First-principles data

Compound  Symmetry  Case  Functional  Total spin population on the Si atoms [electrons]  Total spin population on the Zr atoms [electrons]
diamond cubic Si  Fd-3m  interstitial Zr, charge +2, spin 1, about C3v symmetry  DD-PBE0 on HSE06 geometries  1.42  0.58